- tetragonal Cd<sub>3</sub>Se<sub>2</sub>Br<sub>2</sub> [P-4m2, no. 115]: r2SCAN+D4 density ρ 5.06 g/cm³, energy above the lowest-energy combination of other phases 35 meV atom⁻¹
- monoclinic SrMgZn<sub>4</sub>P<sub>4</sub> [C2/m, no. 12]: DFT (PBEsol) density ρ 4.45 g/cm³
- tetragonal Ca<sub>2</sub>RuH<sub>4</sub> [I4/mmm, no. 139]: r2SCAN meta-GGA density ρ 3.47 g/cm³, energy above the lowest-energy combination of other phases 42 meV atom⁻¹, total density of states (TDOS) at E<sub>F</sub> 0.02 per eV per atom
- orthorhombic PtSiS [Pmn2<sub>1</sub>, no. 31]: r2SCAN meta-GGA density ρ 8.41 g/cm³, energy above the lowest-energy combination of other phases 39 meV atom⁻¹, E<sub>coh</sub> per atom 5.22 eV per atom
- BaCu2O2 [I41/amd]: r2SCAN+rVV10 density ρ 6.08 g/cm³, energy above the lowest-energy combination of other phases 7 meV atom⁻¹, E<sub>coh</sub> per atom 4.76 eV per atom
- tetragonal thallium indium ditelluride [I4/mcm, no. 140]: r2SCAN+rVV10 density ρ 7.27 g/cm³, energy above the lowest-energy combination of other phases -82 meV atom⁻¹, E<sub>coh</sub> per atom 2.98 eV per atom
- hexagonal CaRhH<sub>3</sub> [P6<sub>3</sub>/mmc, no. 194]: r2SCAN meta-GGA density ρ 4.80 g/cm³, energy above the lowest-energy combination of other phases 55 meV atom⁻¹, E<sub>coh</sub> per atom 3.50 eV per atom, total density of states (TDOS) at E<sub>F</sub> 0.12 per eV per atom
- Hf3Cd2B4 [P-3m1]: r2SCAN+rVV10 density ρ 10.91 g/cm³, energy above the lowest-energy combination of other phases 12 meV atom⁻¹, E<sub>coh</sub> per atom 6.07 eV per atom, total density of states (TDOS) at E<sub>F</sub> 0.22 per eV per atom
- cubic Pt<sub>2</sub>BeSi [Fm-3m, no. 225]: r2SCAN meta-GGA density ρ 13.86 g/cm³, E<sub>coh</sub> per atom 5.42 eV per atom, total density of states (TDOS) at E<sub>F</sub> 0.406 per eV per atom
- NaSrBiI2 [I4/mmm]: r2SCAN+rVV10 density ρ 5.51 g/cm³, energy above the lowest-energy combination of other phases 15 meV atom⁻¹, E<sub>coh</sub> per atom 3.09 eV per atom, total density of states (TDOS) at E<sub>F</sub> 0.09 per eV per atom
- tetragonal TiSi<sub>5</sub>N<sub>8</sub> [I-4, no. 82]: r2SCAN meta-GGA density ρ 3.55 g/cm³, energy above the lowest-energy combination of other phases 165 meV atom⁻¹, E<sub>coh</sub> per atom 5.92 eV per atom
- orthorhombic Ba<sub>2</sub>OBr<sub>2</sub> [Ibam, no. 72]: r2SCAN meta-GGA density ρ 4.70 g/cm³, energy above the lowest-energy combination of other phases -37 meV atom⁻¹, E<sub>coh</sub> per atom 4.64 eV per atom
- tetragonal CaPtGe [I4<sub>1</sub>md, no. 109]: r2SCAN meta-GGA density ρ 7.77 g/cm³, E<sub>coh</sub> per atom 4.85 eV per atom, total density of states (TDOS) at E<sub>F</sub> 0.424 per eV per atom
- orthorhombic KGeBrF<sub>2</sub> [Cmcm, no. 63]: r2SCAN+rVV10 density ρ 3.83 g/cm³, E<sub>coh</sub> per atom 3.73 eV per atom
- Cs2PbI2Br2 [I4/mmm]: r2SCAN+rVV10 density ρ 4.52 g/cm³, energy above the lowest-energy combination of other phases 14 meV atom⁻¹, E<sub>coh</sub> per atom 3.00 eV per atom
- trigonal TiMoBAs [P-3m1, no. 164]: r2SCAN meta-GGA density ρ 6.87 g/cm³, energy above the lowest-energy combination of other phases 209 meV atom⁻¹, E<sub>coh</sub> per atom 5.43 eV per atom, total density of states (TDOS) at E<sub>F</sub> 0.29 per eV per atom
- monoclinic KTaOCl<sub>3</sub> [P2/m, no. 10]: r2SCAN meta-GGA density ρ 3.71 g/cm³, E<sub>coh</sub> per atom 4.74 eV per atom
- orthorhombic KGe<sub>5</sub>As<sub>5</sub>P<sub>2</sub> [Pmc2<sub>1</sub>, no. 26]: r2SCAN+rVV10 density ρ 3.85 g/cm³, energy above the lowest-energy combination of other phases 26 meV atom⁻¹, E<sub>coh</sub> per atom 3.50 eV per atom
- trigonal copper monotelluride [P-3m1, no. 164]: r2SCAN+rVV10 density ρ 6.77 g/cm³, E<sub>coh</sub> per atom 3.38 eV per atom, total density of states (TDOS) at E<sub>F</sub> 0.524 per eV per atom; vs measured: CuTe (Pmmn): cohesive energy 578 kJ/mol (heats of formation); CuTe (orthorhombic, Pmmn): density 7.09 g/cm³ (298 K)
- tetragonal germanium disulfide [I-42d, no. 122]: r2SCAN+rVV10 density ρ 3.25 g/cm³, energy above the lowest-energy combination of other phases -118 meV atom⁻¹, E<sub>coh</sub> per atom 3.80 eV per atom; vs measured: GeS2 (phase not stated): density 3.01 g/cm³, cohesive energy 3.63 eV per atom (heats of formation)
- CsK2Cu3P2 [R-3m]: r2SCAN meta-GGA density ρ 3.92 g/cm³, energy above the lowest-energy combination of other phases -19 meV atom⁻¹, E<sub>coh</sub> per atom 3.03 eV per atom
- Th2Be2AlSi [P-6m2]: r2SCAN meta-GGA density ρ 7.41 g/cm³, E<sub>coh</sub> per atom 5.07 eV per atom, total density of states (TDOS) at E<sub>F</sub> 0.609 per eV per atom
- monoclinic Rb<sub>2</sub>PbGeBr<sub>6</sub> [Pc, no. 7]: r2SCAN meta-GGA density ρ 4.16 g/cm³, E<sub>coh</sub> per atom 2.94 eV per atom
- SnS2 [Pnnm]: r2SCAN+rVV10 density ρ 4.51 g/cm³, energy above the lowest-energy combination of other phases 148 meV atom⁻¹, E<sub>coh</sub> per atom 3.58 eV per atom; vs measured: SnS2 (P-3m1): cohesive energy 3.49 eV per atom (heats of formation); SnS2 (hexagonal, P-3m1): density 4.5 g/cm³